DFT results

compound; system; theory; remark; energy relative to the polar Pca21 film [meV per formula unit]
Ce-doped antipolar orthorhombic Pbca Hf0.5Zr0.5O2 with 12.5% of the cation sites occupied by Ce; lattice-matched to the polar phase's (111) plane under 0% biaxial strain, own minimum-energy orientation, cation disorder from a single Hf14Zr14Ce4O64 SQS; DFT-PBEsol; not checked against measurements; -3.3
antipolar Pbca-HfO2 with 12.5% of the host cations replaced by gadolinium and 3.12% of the oxygen sites left vacant to compensate; lattice-matched to the polar phase's (111) plane under 0% biaxial strain, own minimum-energy orientation, cation disorder from a single Hf28Gd4O62 SQS; DFT-PBEsol; not checked against measurements; -3.2
tetragonal (P42/nmc) phase of HfO2 doped with Ca on 6.25% of cation sites, with 3.12% of the O sites vacant for charge compensation; lattice-matched to the polar phase's (001) plane under +2% biaxial strain, own minimum-energy orientation, cation disorder from a single Hf30Ca2O62 SQS; r2SCAN+rVV10; "this method missed its lab check; the tetragonal cell is distorted, and is tetragonal only on average"; 6.7
polar o-HfO2 with 12.5% of the cations replaced by Ce; lattice-matched to the polar phase's (111) plane under -2% biaxial strain, own minimum-energy orientation, cation disorder from a single Hf28Ce4O64 SQS; DFT (r2SCAN); not checked against measurements; -0.4
tetragonal (P42/nmc) HfO2 with Sc on 6.25% of the cation sites and compensating vacancies on 1.56% of the O sites; clamped to the polar phase's (111) plane at +1% biaxial strain, in its own lowest orientation, one quasi-random Hf30Sc2O63 cell; DFT (LDA); "the same calculation in r2SCAN+rVV10 missed its lab check; the tetragonal cell is distorted, and is tetragonal only on average"; 34.6